Simulation summary

| crystal | symmetry | functional | remark | result |
|---|---|---|---|---|
| CoPdAu | P4/nmm, no. 129 | DFT (r2SCAN) | - | ε2 at 0.5 eV excluding the intraband (Drude) term 62; ε2 at 0.75 eV excluding the intraband (Drude) term 56; ε2 at 1 eV excluding the intraband (Drude) term 40; ε2 at 1.25 eV excluding the intraband (Drude) term 33; ε2 at 1.5 eV excluding the intraband (Drude) term 27; ε2 at 2 eV excluding the intraband (Drude) term 17 |
| Sr3Cr(BO3)3 | R-3, no. 148 | r2SCAN+U shifted to the HSE06 gap | - | n⊥c (λ = 589 nm) 1.77; RI at 589 nm (along c) 1.80 |
| ordered BeSn0.5Ge0.5P2 | I-4, no. 82 | hybrid DFT (HSE06) | - | calculated VBM–CBM gap 1.62 eV |
| Ta2Nb3Au | P4/mmm | DFT (r2SCAN) | - | volume-specific absorption cross-section σ_abs/V of a small sphere in H₂O (400–700 nm) 15 μm²/μm³; volume-specific absorption cross-section σ_abs/V of a small sphere in H₂O (700–1350 nm) 3.9 μm²/μm³ |
| Sr3NiZn2 | Pnma, no. 62 | DFT (r2SCAN) | - | average net Bader charge per Sr atom 1.20 e; average net Bader charge per Ni atom -1.14 e; average net Bader charge per Zn atom -1.23 e |
| Y4Pd3 | R-3m, no. 166 | DFT (r2SCAN) | - | minimum yttrium–palladium bond distance d_min 3.00 Å |
| PmH2Br | P-3m1, no. 164 | hybrid DFT (HSE06) | 4f levels left out | calculated VBM–CBM gap 2.44 eV |
| CaAuSi | C2/m | DFT (r2SCAN) | - | ε2 at 0.5 eV excluding the intraband (Drude) term 22; ε2 at 0.75 eV excluding the intraband (Drude) term 20; ε2 at 1 eV excluding the intraband (Drude) term 21; ε2 at 1.25 eV excluding the intraband (Drude) term 17; ε2 at 1.5 eV excluding the intraband (Drude) term 16; ε2 at 2 eV excluding the intraband (Drude) term 15 |